{"compound": "TmRhZrRuTe2", "space_group": "R3m", "method": "r2SCAN+rVV10", "bulk modulus B0 [GPa]": 134}
{"compound": "cubic MgAgSb (magnesium silver antimonide)", "space_group": "F-43m", "method": "r²SCAN", "density ρ [g/cm^3]": 6.11, "decomposition energy ΔEd (compound minus competing phases) [meV atom⁻¹]": 20, "E_coh per atom [eV per atom]": 2.64, "density of states at the Fermi level [per eV per atom]": 0.12}
{"compound": "tetragonal CsAlSn4Ge", "space_group": "I-4m2", "system": "(211) face", "method": "r²SCAN", "surface energy per unit area [J/m2]": 0.45}
{"compound": "TiVO2", "space_group": "R-3m", "method": "r²SCAN", "max. atomic moment [μ_B]": 0.65, "magnetic polarization J [T]": 0.02, "magnitude of the spin polarization at the Fermi level [%]": 7, "energy by which FM order is favored over the best competing order [meV per magnetic atom]": -10}
{"compound": "Na2PbNiO4", "space_group": "P2/m", "method": "Boltzmann equation in r2SCAN+U", "off-diagonal share of the phonon thermal conductivity at room temperature in an r2SCAN+U BTE calculation [%]": 4.68, "r2SCAN+U average phonon linewidth-to-frequency ratio at room temperature [%]": 2.6}
{"compound": "orthorhombic Mn2Ti3GeO12", "space_group": "Cmmm", "method": "derived from displacements and Berry phases for the dielectric response (r2SCAN+U)", "lowest polar phonon frequency [cm^-1]": 155}
{"compound": "monoclinic Rb3Ca2VMo2O12", "space_group": "C2/c", "method": "r²SCAN", "high-frequency dielectric constant ε∞ (r2SCAN)": 2.92}
{"compound": "orthorhombic Nb2Mo2O11", "space_group": "Cmm2", "method": "r2SCAN+U", "bulk modulus B0 [GPa]": 114}
{"compound": "monoclinic KCa3GaAl2Ge3O14", "space_group": "Cm", "system": "gap: G0W0", "method": "the Bethe-Salpeter equation (on r2SCAN's bands)", "BSE-calculated electron–hole binding energy of the lowest-lying spin-singlet exciton [eV]": 0.720, "E(first bright exciton) − E(S1) [meV]": 0.000, "energy of the first non-dark singlet exciton relative to the lowest singlet [meV]": 0.000, "total oscillator strength of the lowest bright exciton [per nm³]": 0.24, "oscillator strength f of the lowest-energy bright exciton, maximized over light polarization [per nm³]": 0.7, "energy of the lowest singlet exciton relative to the lowest triplet [meV]": 171.2}
{"compound": "tetragonal Li5Sn2Bi", "space_group": "P4/nmm", "method": "r²SCAN", "bulk modulus B0 [GPa]": 35}
{"compound": "orthorhombic Rb3KSr3Bi(CO3)4SF3", "space_group": "Pmm2", "system": "(010) face", "method": "r2SCAN+rVV10", "surface energy per unit area [J/m2]": 0.28}
{"compound": "LiY2S3", "space_group": "C2/m", "system": "(131) surface", "method": "r²SCAN", "electron work function [eV]": 2.55}
{"compound": "tetragonal K2MgSb", "space_group": "P4/nmm", "method": "r²SCAN", "lowest intraband plasma frequency over all polarization directions [eV]": 0.51, "plasma frequency maximized over polarization directions [eV]": 2.67, "ωp (E ∥ a) [eV]": 2.67, "plasma frequency along the b axis [eV]": 2.67, "ħω_p,c [eV]": 0.51, "rms electron velocity at the Fermi level [10⁵ m/s]": 5.50}
{"compound": "monoclinic Li3Zr3TiNi4In3Pb", "space_group": "Cm", "system": "temperature: 300, bands: hse06, carriers: holes, doping: 19", "method": "AMSET without the carriers' screening of phonons (r2SCAN's bands fitted to HSE06's, with spin-orbit coupling)", "AMSET thermopower at room temperature for 10¹⁹ cm⁻³ hole doping [μV K⁻¹]": 380, "maximum p-type power factor at room temperature from AMSET [μW/(cm K²)]": 41.0, "(S²σ)_max for hole doping along the highest-PF axis (AMSET, T = 300 K) [μW/(cm K²)]": 50.3, "p-type power factor anisotropy at room temperature (AMSET, best-axis peak over worst-axis value at the same doping)": 1.6, "dimensionless figure of merit at room temperature, optimized over hole concentration, for an assumed phonon thermal conductivity": 0.76}
{"compound": "triclinic ordered K0.5Na0.5NiO2", "space_group": "P1", "system": "temperature: 300", "method": "r2SCAN+U", "remark": "without scattering by spins", "phonon thermal conductivity κph in the direction where it is highest, from the Boltzmann equation with r2SCAN+U at room temperature [W/mK]": 4.89, "average κL at room temperature without isotope scattering (r2SCAN+U, phonon BTE) [W/mK]": 2.48, "κL along a at room temperature (BTE, r2SCAN+U) [W/mK]": 1.32, "lattice thermal conductivity along the b axis at room temperature (BTE, r2SCAN+U) [W/mK]": 1.36, "c-axis lattice thermal conductivity at room temperature from the Boltzmann transport equation with r2SCAN+U [W/mK]": 4.89}
{"compound": "tetragonal FeNi2Pt", "space_group": "P4/mmm", "method": "r²SCAN", "magnetic moment per atom [Bohr magnetons per atom]": 1.33}
{"compound": "monoclinic BaLa3LuSi3O13", "space_group": "P2_1", "method": "r²SCAN", "ΔEf [eV per atom]": -3.52}
{"compound": "Cu3CoRh2O6", "space_group": "P-3m1", "system": "temperature: 300", "method": "Boltzmann equation in r2SCAN+U", "average lattice thermal conductivity at room temperature (r2SCAN+U) [W/mK]": 59.6, "lowest directional κL at room temperature (r2SCAN+U, phonon BTE) [W/mK]": 47.75, "lattice thermal conductivity anisotropy κ_max/κ_min at room temperature (r2SCAN+U, BTE)": 1.37, "mean fractional linewidth ⟨Γ/ω⟩ at room temperature from the r2SCAN+U phonon Boltzmann equation [%]": 0.96, "off-diagonal share of the phonon thermal conductivity at room temperature in an r2SCAN+U BTE calculation [%]": 0.37}
{"compound": "monoclinic Y8Pt8O27", "space_group": "Cm", "method": "r²SCAN", "bulk modulus B0 [GPa]": 202}
{"compound": "AuHgCd2", "space_group": "I4/mmm", "method": "r²SCAN", "signed spin polarisation of the current (majority +, minority −) [%]": 0.00, "lowest intraband plasma frequency over all polarization directions [eV]": 8.59, "plasma frequency maximized over polarization directions [eV]": 8.68, "resistivity–mean free path product [10⁻¹⁶ Ω m²]": 10.0, "resistivity times electron mean free path along the axis where the product is smallest [10⁻¹⁶ Ω m²]": 9.8, "resistivity–mean free path product along the least favorable axis [10⁻¹⁶ Ω m²]": 10.1}
{"compound": "tetragonal BaNd2PdO5", "space_group": "P4/mbm", "method": "r²SCAN", "bulk modulus B0 [GPa]": 134}
{"compound": "orthorhombic MoRuB4", "space_group": "Pmma", "method": "r²SCAN", "volume [Å³ per atom]": 9.1}
{"compound": "trigonal Cs2Rb6Pd", "space_group": "P-3m1", "method": "r2SCAN+rVV10", "density ρ [g/cm^3]": 2.04, "E_coh per atom [eV per atom]": 1.15, "density of states at the Fermi level [per eV per atom]": 0.56}
{"compound": "triclinic Mg2Zn3(Br3)2(OH)8", "space_group": "P-1", "method": "r2SCAN+rVV10", "magnetic moment per atom [Bohr magnetons per atom]": 0.00}
{"compound": "tetragonal Ta2Ir2InSb", "space_group": "I-42d", "system": "wavelength: 365", "method": "HSE", "365 nm refractive index calculated with the HSE06 hybrid functional": 4.49, "double refraction at 365 nm calculated from HSE06 hybrid-functional bands": 0.099}
{"compound": "tetragonal Hg4ZnAs2Br4", "space_group": "I-4", "system": "wavelength: 355, thickness: 2000, diameter: 80, bias: 5, gap: HSE06, bands: semilocal", "method": "a photodiode's simulation (drift-diffusion, with HSE06's gap and AMSET on r2SCAN's bands)", "quantum efficiency η at λ = 355 nm [%]": 100}
{"compound": "tetragonal YTh2Sn2S3", "space_group": "I4/mmm", "method": "r2SCAN+rVV10", "bulk modulus B0 [GPa]": 89}
{"compound": "Cd2(BF4)As", "space_group": "I-42d", "method": "r2SCAN+rVV10", "volume [Å³ per atom]": 20.3}
{"compound": "rhombohedral BaNiF6 (barium hexafluoronickelate(IV))", "space_group": "R-3m", "method": "r²SCAN", "magnetic moment per atom [Bohr magnetons per atom]": 0.00}
{"compound": "tetragonal Cu9Cd3O16", "space_group": "P-4", "method": "Meep, on r2SCAN+U with the gap of HSE06", "WGP extinction ratio at 365 nm [dB]": 31.4, "transmittance of the wire-grid polariser at a wavelength of 365 nm [%]": 63}
{"compound": "tetragonal CuBe18BSe20", "space_group": "P-42m", "method": "HSE", "density ρ [g/cm^3]": 4.42, "decomposition energy ΔEd (compound minus competing phases) [meV atom⁻¹]": 8}
{"compound": "orthorhombic AsCl5 (arsenic pentachloride)", "space_group": "Pmmn", "method": "derived from the Bethe-Salpeter equation (on r2SCAN's bands) and from G0W0 with the Bethe-Salpeter equation (from r2SCAN)", "relative singlet–triplet splitting (ES − ET)/ES [%]": 13}